Q: What does HSE06 ΔSCF on r2SCAN+rVV10 geometries give for a C atom (in a molecule with no bond to the surface; bonded to 2 H, O and C) of intact adsorbed SiMe3(OEt) on hydroxylated α-cristobalite SiO2(101) (single silanols, 4.9 OH/nm²) (coverage 0.61 per nm²) (remark: not checked against measurements)?
A: The core-level C 1s binding-energy shift (relative to C bonded to 2 H, O and C in gaseous SiMe3(OEt)) is 0.05 eV.

Q: What does r2SCAN ΔSCF give for N on O's site next to interstitial H in rutile GeO2 (P42/mnm) (charge 0, atom: O with 3 Ge at 1.89 to 1.94 Å, 2.0 Å from the defect) (remark: such values missed their lab check)?
A: The O 1s binding energy shift with respect to the pristine bulk is 0.05 eV, the initial-state term of ΔE_B(O 1s) (defective minus perfect crystal) is 0.14 eV and the final-state term of the O 1s CLS (referenced to the defect-free bulk) is -0.09 eV.

Q: What does DFT (LDA) give for rutile TiO2 with 1 Ta for Ti and 1 N for O in 16 formula units (lowest arrangement found, stress-free, space group Cm, the ideal rutile cell's axes a ≤ b) (remark: not checked against measurements; functionals disagree on how polar it is; the cell is polar, so this may be a frozen ferroelectric's response; undoped rutile TiO2 comes out much too soft; includes local shifts around the defects)?
A: The P_ion (formal charges) is 2.4 μC cm⁻².

Task: estimate the r2SCAN on r2SCAN+rVV10 geometries result for one Kr atom in Si2N2O glass (at one cell's bottleneck, in a ring of 6 Si, 5 N and 1 O atoms, centred 1.81 Å from the nearest atom of the undisturbed glass, closest contact Kr to N 2.46 Å) (remark: not checked against measurements; a learned potential made the glass).
Answer: E_a for permeation (highest transition state on the easiest route through the glass vs. the free gas) 6.32 eV and percolation barrier for diffusion through the glass, measured from the deepest site 4.56 eV

Task: estimate the rev-vdW-DF2//r2SCAN+rVV10 result for the etch step (*N)2SiF2 + HF(g) + iPrOH(g) → (*N)SiF3 + *NH + CH3(CH(CH3)(OH))(g) (HF breaking the Si-N back bond, with iPrOH as the proton's relay; once the site has reacted with 1 HF; the site also has a dative bond to *NH2) on (0001) face of beta-Si3N4 carrying 6.0 NH2 and 6.0 NH groups per square nanometer (1.50 nm² cell) (remark: r2SCAN+rVV10 missed its lab check on barriers; a lower path may exist).
Answer: transition-state energy minus the sum of the isolated reactant energies -0.19 eV and reverse activation energy relative to the adsorbed products 0.84 eV

Q: What does r2SCAN+rVV10 give for the reaction Si-O + HCl → Si-Cl + H-O of one molecule with one Si-O bond in a-SiOC (9 at.% C, H-free, Si42C10O64 supercell) (at one 1.65 Å bond picked for a low transition state, with the attacked Si bonded to 3 O and 1 C, and the leaving O to 2 Si at an angle of 92° to the bond) (remark: this method missed its lab check on reaction energies; the glass is a bond-switching model)?
A: The reaction Gibbs energy at 25 °C and 1 bar partial pressure of each gas is 0.19 eV, the reaction Gibbs energy at 400 °C and 1 bar partial pressure of each gas is 0.74 eV and the reaction Gibbs energy at 900 °C and 1 bar partial pressure of each gas is 1.45 eV.

Task: estimate the B2GP-PLYP-D3(BJ)//ωB97X-D3(BJ) result for the gas-phase dissociation SiH2(PMe3) → SiH(PMe3) + H (remark: not checked against measurements).
Answer: bond dissociation energy (BDE) at 0 K 3.15 eV

Q: What does rev-vdW-DF2//r2SCAN+rVV10 give for the reaction O-Hf(NEt2)3* + H2O → O-Hf(NEt2)2(OH)* + HNEt2 (co-reactant's ligand exchange; following O-H* + Hf(NEt2)4 → O-Hf(NEt2)3* + HNEt2; the grafted Hf is bonded to two O of the surface) on hydroxylated monoclinic HfO2(-111) surface with terminal and bridging OH densities of 2.3 and 2.3 nm⁻², respectively (1.31 nm² cell) (remark: not checked against measurements; includes a rearrangement after desorption)?
A: The desorption energy of the gaseous product is -0.82 eV.

Q: What does DFT-r2SCAN give for F migration by the vacancy mechanism in beta-Ga2O3 (C2/m) (path: the lowest for long-range travel along one line, on O's site, paired with a vacancy of O, charge +3) (remark: the pair may not be bound; not checked against measurements)?
A: The migration barrier is 1.27 eV.

Task: estimate the RPA@PBEsol//r2SCAN+rVV10 result for MeNH2 adsorbed on amorphous Al2O3 with 7.2 OH per nm² (coverage 0.90 per nm², intact) (remark: not checked against measurements; one small patch, and a learned potential made the glass; the surface is metastable, as it has a lower form).
Answer: adsorption energy (negative if bound) -1.29 eV

Q: What does scalar-relativistic LDA give for an isolated pair of neutral Zn and Ga atoms (lowest electronic state found, spin-unrestricted) (remark: unlike r2SCAN's)?
A: The N↑ − N↓ at 1.4 Å separation is 1.

Task: estimate the B3LYP-D4/C-PCM result for the reaction of aqueous HF with Si(GeH3)(OH)2-H (a cluster model of SiGe) that breaks the Si-H bond (3 further explicit waters, etchant at 1 mol/L, associative path) (remark: this method missed its lab check).
Answer: Gibbs free energy at 25 °C of the upper point relative to the lower point (points taken from the ωB97M-V barrier) 74.9 kJ/mol

Q: What does ωB97M-V without VV10//ωB97X-D3(BJ) give for gaseous CuCl(NH3) (name: amminechlorocopper) (remark: not checked against measurements)?
A: The static electronic polarizability (α_xx + α_yy + α_zz)/3 is 7.50 Å^3.

Task: estimate the PBEsol + Boltzmann transport with a constant mean free path result for niobium nickel silicide (Nb4NiSi) (P4/mcc, tetragonal) (r2SCAN structure) (remark: the same calculation in r2SCAN missed its lab check; so anisotropic that a polycrystal's value can lie far from the mean).
Answer: ordinary R_H at 295 K (H ∥ a, low-field limit, negative if electron-like) 1.88 ×10⁻¹⁰ m³/C, normal Hall coefficient at 295 K in a weak magnetic field parallel to c (negative for n-type conduction) 5.99 ×10⁻¹⁰ m³/C and direction-averaged ordinary low-field Hall coefficient R_H at 295 K (negative for electrons) 3.25 ×10⁻¹⁰ m³/C

Task: estimate the PBE0-D3(BJ)//ωB97X-D3(BJ) result for the gas-phase dissociative ionization e⁻ + Hf(NMe2)(OMe) → Hf(OMe)⁺ + NMe2 + 2 e⁻ (remark: not checked against measurements).
Answer: thermochemical threshold E_th(0 K) 9.89 eV

Task: estimate the r2SCAN+rVV10//rev-vdW-DF2 result for the reaction SiHCl2* → SiHCl* + Cl* on Si-terminated hexagonal MoSi2(10-11) (remark: not checked against measurements).
Answer: surface reaction energy ΔE, each adsorbate in its own cell -0.86 eV

Q: What does dielectric-dependent range-separated hybrid r2SCAN give for vanadium on Hf's site in free-standing monolayer 1T-HfSe2?
A: The favoured charge state q for E_F in the middle of the gap is -1 e, the q_max (stable charge states) is 0.00 e and the smallest stable q (signed) is -2 e.

Q: What does scalar-relativistic r2SCAN give for an isolated neutral K–Tc atom pair (lowest electronic state found, spin-unrestricted)?
A: The ⟨S²⟩ value at R = 2 Å is 6.04, the ⟨S²⟩ value at R = 2.2 Å is 6.09, the ⟨S²⟩ value at R = 2.4 Å is 6.14 and the ⟨S²⟩ value at R = 2.6 Å is 6.15.

Q: What does scalar-relativistic LDA give for an isolated neutral O–Ta atom pair (lowest electronic state found, classical scattering by the repulsive part of the potential, by centre-of-mass energy) (remark: not checked against measurements)?
A: The momentum-transport cross section for collisions at 100 eV is 2.66 Å², the momentum-transport cross section for collisions at 300 eV is 1.70 Å², the momentum-transport cross section for collisions at 1000 eV is 0.904 Å² and the momentum-transport cross section for collisions at 3000 eV is 0.441 Å².

Task: estimate the DFT-r2SCAN result for polar orthorhombic (Pca21) Hf0.5Zr0.5O2 with Ca on 6.25% of the cation sites and Nb on 12.5% of the cation sites (stress-free, one quasi-random Hf13Zr13Nb4Ca2O64 cell) (remark: not checked against measurements).
Answer: unit-cell edge length a 5.275 Å, cell parameter b 5.045 Å and c-axis length 5.088 Å

Task: estimate the transition-state theory on PBE0-D3(BJ)//ωB97M-V result for the gas-phase reaction Te(OtBu)2 + H2O → Te(OH)(OtBu) + tBuOH (remark: not checked against measurements; the barrier from the reactants' complex may be much higher).
Answer: base-10 logarithm of the per-molecule reaction rate in s⁻¹ at 200 °C and p(co-reactant) = 100 Pa -3.8, base-10 logarithm of the per-molecule reaction rate in s⁻¹ at 300 °C and p(co-reactant) = 100 Pa -2.7 and base-10 logarithm of the per-molecule reaction rate in s⁻¹ at 400 °C and p(co-reactant) = 100 Pa -2.0

Q: What does r2SCAN+rVV10 give for a short-circuited thin-film capacitor of (001)-oriented P4mm PbTiO3 contacted by the MoO2 planes of two SrMoO3(001) electrodes (17 cation planes thick, ending in PbO, cubic perovskite SrMoO3 strained to fit the film, abrupt single-domain model, planes counted from the interface that the polarization points away from) (remark: not checked against measurements)?
A: The average Bader charge of the cations in cation plane 13 is 1.43 e, the average Bader charge of the cations in cation plane 14 is 2.26 e, the average Bader charge of the cations in cation plane 15 is 1.42 e, the average Bader charge of the cations in cation plane 16 is 2.23 e and the average Bader charge of the cations in cation plane 17 is 1.43 e.

Q: What does harmonic transition-state theory on optB88-vdW//rev-vdW-DF2 give for the reaction Ru(Me-amd)(CO)* → Ru(CO)* + Me-amd* on Ru/Si-terminated CsCl-type RuSi(110) (Me-amd: N,N'-dimethylacetamidinate) (remark: the same calculation in rev-vdW-DF2 missed its lab check on barriers)?
A: The log₁₀ of the forward rate constant k_f (s⁻¹) at 200 °C is 4.3, the log₁₀ of the forward rate constant k_f (s⁻¹) at 300 °C is 5.7, the log₁₀ of the forward rate constant k_f (s⁻¹) at 400 °C is 6.8 and the log10 of the reverse reaction rate per site in s⁻¹ at unit coverages and 300 °C is 11.2.

Task: estimate the rev-vdW-DF2 result for the step from cyclo[C(CHC)CCHCHCH]* and O* (initial state) to cyclo[C(CHC)CCCHCH]* and OH* (final state) on the Ru(0001) facet (remark: this method missed its lab check).
Answer: E_act vs. separately adsorbed reactants 1.70 eV

Q: What does rev-vdW-DF2 on r2SCAN+rVV10 geometries give for the reaction Si-N + H2 → Si-H + H-N of one molecule with one Si-N bond in non-crystalline SiCN hydrogenated to 39 at.% H (cell formula Si36N22C28H54) (at one 1.77 Å bond picked as typical, with the attacked Si bonded to 1 N and 3 C, and the leaving N to 3 Si at angles of 113° and 119° to the bond) (remark: the same calculation in r2SCAN+rVV10 missed its lab check on reaction energies; the glass is a bond-switching model)?
A: The net reaction energy E_rxn (reference: molecule in vacuum and empty glass matrix, negative values favorable) is 1.22 eV.

Task: estimate the ωB97M-V//ωB97X-D3(BJ) result for Cl loss from PtOCl⁺ to give PtO⁺ in the gas phase (remark: not checked against measurements).
Answer: dissociation energy D_0 2.44 eV

Q: What does ωB97M-V/SMD//B3LYP-D4 give for HF2⁻-induced Si–Si cleavage of Si(SiH3)3-SiH3 in water (cluster model for Si) (3 further explicit waters, etchant at 1 mol/L, an alternative to the lowest path found, associative path) (remark: this method missed its lab check)?
A: The Gibbs energy of activation at 25 °C taken as the largest increase from the reactants or any preceding minimum is 135.3 kJ/mol.

Task: estimate the DFT-r2SCAN result for rhenium on a lattice site (ReSi) in Si (in its lowest form at each charge).
Answer: charge-state transition level (0/1-) referenced to the VBM 0.20 eV, dε(0/-1)/dP, referenced to the VBM -9 meV/GPa and pressure coefficient of the depth of the (0/-1) charge transition level below the conduction band edge -9 meV/GPa
Experimentally, Si (Fd-3m) has a defect level below the conduction band of 0.07 eV (single crystal, for Re, acceptor, DLTS).

Task: estimate the DD-RSH-CAM result for silicon on the gallium site (SiGa) in zinc indium gallium oxide (ZnInGaO4) (R3m, rhombohedral).
Answer: d_min(Si–O), q = +1 1.72 Å and Si off-site displacement, q = +1 0.02 Å

Q: What does RPA@PBEsol//r2SCAN+rVV10 give for InMe3 adsorbed on bare cubic TaN(100), distorted (coverage 0.65 per nm², intact) (remark: not checked against measurements; the thin slab distorts; the surface is metastable, as it has a lower form; at best metastable, as a reacted form is lower in r2SCAN+rVV10)?
A: The adsorption energy (negative if bound) is -1.31 eV.

Q: What does LAK ΔSCF on r2SCAN geometries give for an O atom (neighbours In at 2.16 Å (which has 5 O), In at 2.27 Å (5 O), In at 2.29 Å (6 O), In at 2.38 Å (6 O); 2.02 Å from the defect) at an O vacancy (charge +2; the missing O was bonded to 3 In and 1 Ga; nearest metals In at 2.0 Å, In at 2.4 Å, In at 2.7 Å, Ga at 2.9 Å and In at 3.2 Å) in amorphous In-Ga-Zn oxide (In:Ga:Zn = 4:2:3) (remark: not checked against measurements; a learned potential made the glass; without the cell's charged background, about 0.2 eV higher per unit of positive charge)?
A: The XPS chemical shift ΔE_b of the O 1s level relative to its mean in the defect-free film is 0.08 eV.

Q: What does DFT-r2SCAN give for an O atom (bonded to 3 In at 2.05 to 2.13 Å) in amorphous indium zinc oxide with an atomic In:Zn ratio of 2:1 (defect-free, quenched sample 1) (remark: such values missed their lab check; a learned potential made the glass)?
A: The nuclear quadrupole coupling constant C_Q of ¹⁷O is 5.53 MHz and the EFG asymmetry parameter η is 0.65.